First-principles data

We ran r2SCAN on an O atom (neighbours Ga at 1.87 Å (which has 3 O), In at 2.12 Å (6 O), In at 2.21 Å (6 O); 3.26 Å from the defect) at an O vacancy holding one H (charge 0; as H on metal; the missing O was bonded to 2 Ga and 1 Zn; nearest metals Zn at 1.8 Å, Ga at 1.9 Å, Ga at 1.9 Å, Zn at 3.2 Å and In at 3.3 Å) in am-InGaZnO4 (remark: not checked against measurements; a learned potential made the glass; it may ionize in a larger cell; this form is never the stable one in HSE06) and found that its one-third of the trace of the ¹⁷O hyperfine tensor is -57.8 MHz, its principal value of A(¹⁷O) with the smallest magnitude is -51.4 MHz, its ¹⁷O HFC tensor principal value of intermediate magnitude is -51.7 MHz and its largest-magnitude ¹⁷O A-tensor principal component is -70.4 MHz.